Q: What does HSE give for an O vacancy with added 2 F near the interface of monoclinic HfO2(001) on amorphous SiO2 (0.6 Å into the amorphous SiO2 from interface 1) (remark: one site in one model; a metastable level; involves a charge at which the stack's own anions bond to each other; this method missed its lab check)?
A: The +2/+1 transition energy with respect to the valence-band top of monoclinic HfO$_{2}$ is 1.20 eV.